Calculated properties

LuSnSbO6 in P312
functional: TASK
calculated direct–fundamental bandgap difference (TASK): 0.00 eV

Cs3(CO3)F in R-3c
functional: TASK
calculated direct–fundamental bandgap difference (TASK): 0.00 eV

Rb2SiAs2 in Ibam
functional: TASK
calculated direct–fundamental bandgap difference (TASK): 0.48 eV

MgMo3S4 in P1
functional: TASK
calculated direct–fundamental bandgap difference (TASK): 0.06 eV

InGeSe in R-3m
functional: TASK
calculated direct–fundamental bandgap difference (TASK): 0.00 eV

cubic BaSnO3 in Pm-3m
functional: TASK
calculated direct–fundamental bandgap difference (TASK): 0.51 eV

BaSn2Cl6 in C2/m
functional: TASK
calculated direct–fundamental bandgap difference (TASK): 0.00 eV

Rb3(CO3)F in R-3c
functional: TASK
calculated direct–fundamental bandgap difference (TASK): 0.09 eV

Hg5O4Cl2 in Ibam
functional: TASK
calculated direct–fundamental bandgap difference (TASK): 0.10 eV

Ruddlesden-Popper barium orthostannate in I4/mmm
functional: TASK
calculated direct–fundamental bandgap difference (TASK): 0.36 eV

LiCu2SbS4 in I-42m
functional: TASK
calculated direct–fundamental bandgap difference (TASK): 0.00 eV

tin(II) tetrachloroaluminate in C2/c
functional: TASK
calculated direct–fundamental bandgap difference (TASK): 0.00 eV

barium orthotitanate in I4/mmm
functional: TASK
calculated direct–fundamental bandgap difference (TASK): 0.21 eV

zircon lutetium orthovanadate
functional: TASK
calculated direct–fundamental bandgap difference (TASK): 0.00 eV

TiO(SO4) in Pnma
functional: TASK
calculated direct–fundamental bandgap difference (TASK): 0.00 eV

calcium ferrite-type strontium indate
functional: TASK
calculated direct–fundamental bandgap difference (TASK): 0.06 eV

Rb2LiNbS4 in P-1
functional: TASK
calculated direct–fundamental bandgap difference (TASK): 0.03 eV